Simulation summary

Hf6CNO (P312)
functional: r2SCAN
computed band gap: 0.00 eV

Mn₅Co (P-62m)
functional: MACE-MPA-0 (machine-learned potential)
C44: 55.06 GPa
ν_H: 0.314
longitudinal sound speed in the polycrystalline material: 5.755 km s⁻¹
isotropic aggregate V_S: 2.999 km s⁻¹
Debye temperature from elastic wave velocities: 452.8 K

CdPb₅Se₆ (C2/m)
functional: MACE-MPA-0 (machine-learned potential)
E_form: -0.55 eV per atom

MgHgZn₂Se₄ (P-4m2), biaxially strained by -1.5% in the (001) plane
functional: PBEsol
average volume per atom: 24.5 Å³ per atom

TiO₂-II (Pbcn), +1.8% shear deformation between [001] and [100]
functional: r2SCAN
nearest-neighbor distance averaged over all atoms: 1.870 angstrom
shortest bond length from O to its first coordination sphere: 1.865 angstrom
distance from O to its farthest first-shell neighbor: 2.105 angstrom

Cu₃NiAl₈ (Pm-3m)
functional: PET-OMat-S (machine-learned potential)
average volume per atom: 15.8 Å³ per atom

ZnCdSn₂P₂As₂ (C2)
functional: r2SCAN
remark: without LO-TO splitting
highest Γ-point phonon frequency: 328 cm^-1

ordered Hg₀.₈Zn₀.₂S (I-4m2), uniaxial [100] strain of +1%, laterally clamped
functional: vdW-DF-cx
elastic strain energy: 0.744 meV atom⁻¹
uniaxial stress σ (positive in tension): 0.984 GPa

I8Br3Cl (P1)
functional: rVV10
Voigt–Reuss–Hill shear modulus: 4.05 GPa
aggregate Young's modulus Y (VRH): 11.02 GPa
maximum zone-centre phonon frequency ω_max of the modelled cell: 195.0 cm^-1
I₂Br–I₂Cl mixing energy (C2 endmembers as reference): 0.520 meV atom⁻¹
ν_H: 0.360

ordered Hf₀.₅Zr₀.₅Pb₂ (P-1)
functional: HSE06
N(E) within ~0.4 eV of E_F: 0.340 states/eV per atom
ZrPb₂–HfPb₂ mixing energy (Cmcm endmembers as reference): -0.217 meV atom⁻¹

ordered Mg₀.₇₅Hg₀.₂₅S (P-43m)
functional: LDA
remark: without LO-TO splitting
highest Γ-point phonon frequency: 355 cm^-1

ScMoN₃ (Cmcm)
functional: r2SCAN
remark: without LO-TO splitting
highest Γ-point phonon frequency: 932 cm^-1

BaSrMgP₂ (Cm)
functional: PET-MAD-S 1.6+D3(BJ) (machine-learned potential)
isotropic aggregate V_S: 2.812 km s⁻¹
Debye temperature from elastic wave velocities: 304.2 K

6R-PbI2 (R-3m)
functional: rev-vdW-DF2
E_form: -0.94 eV per atom
lab value: PbI2 (P-3m1): formation enthalpy -175.48 kJ/mol (298 K)

Cd4Hg2S3TeSe2 (Cm), -2.4% biaxial strain in the (001) plane
functional: HISS
computed minimum direct energy gap: 0.960 eV
elastic strain energy: 9.603 meV atom⁻¹
average of the two in-plane principal stresses (tension taken as positive): -2.337 GPa

Ti₅Rh₃ (P4/mmm)
functional: PET-OMat-S (machine-learned potential)
lowest optical-branch frequency at the BZ center (negative for an imaginary mode): 79.42 cm^-1

Sb4GaP4As (Imm2)
functional: r2SCAN
N(E) within ~0.2 eV of E_F: 0.309 states/eV per atom

In2Ga3AlP6 (P-4m2), on the lattice of In2Ga3AlAs6
functional: HSE06
computed band gap: 1.40 eV

PdAuAgIn (P4₂/mmc)
functional: HSE06
E_form: -0.34 eV per atom

La₄Te₃SeS₂ (Pm)
functional: HSE06+D3(BJ)
average volume per atom: 32.4 Å³ per atom

SrPb₅Si₂Cl₄ (C2/m)
functional: HSE06
N(E) within ~0.4 eV of E_F: 0.120 states/eV per atom
maximum zone-centre phonon frequency ω_max of the modelled cell: 314.8 cm^-1

HfPtPdZn (I-4m2)
functional: PBEsol
lowest optical-branch frequency at the BZ center (negative for an imaginary mode): 113.0 cm^-1

Ga₂AlAsSb₂ (P3m1)
functional: LDA
computed band gap: 0.00 eV

ordered Pt₃Te₁.₅Se₀.₅ (R3)
functional: PBEsol
remark: without LO-TO splitting
highest Γ-point phonon frequency: 193 cm^-1